First-principles data

Q: What does PBEsol on rescaled r²SCAN geometries (VASP) give for Ga_B at the (111) CTB in BP (F-43m, no. 216) (rotation twin, charge state 0, relative to the same site in the bulk) (remark: not checked against measurements)?
A: The site energy at 1.0 Å from the fault center toward the anion face (hexagonal stacking) is -0.118 eV and the segregation energy in a cubic-stacked layer 1.6 Å from the fault centre towards the cation face is -0.068 eV.

Task: estimate the rev-vdW-DF2//r²SCAN+rVV10 result for the etch step *Co + *F → CoF(g) (the Co is an adatom, and takes F from the terrace) on Co(0001) with a terrace F density of 1.2 per nm² (surface area of 0.84 nm² per cell) (remark: not checked against measurements; its electronic state is in doubt).
Answer: ΔEr to the lowest-energy adsorbed product found -0.33 eV